According to hybrid DFT (HSE06), NbW6CN6 (P3m1) has an average DOS within approximately ±0.4 eV of the Fermi level of 0.353 states/eV per atom.
At the AM05 level, an Au_Pd center (site 2 of 3) in La2Pd4AgSi3 (P-4m2) (1/16 substitution) shows an average DOS within approximately ±0.4 eV of the Fermi level of 0.563 states/eV per atom.
At the DFT (r2SCAN) level, SrAu3Sn3 (Pmmn) shows an average DOS within approximately ±0.4 eV of the Fermi level of 0.324 states/eV per atom.
According to DFT-LDA, a Hg_Ga center in Zr6GaBi (Pm-3) (1/4 substitution) has an average DOS within approximately ±0.4 eV of the Fermi level of 1.205 states/eV per atom.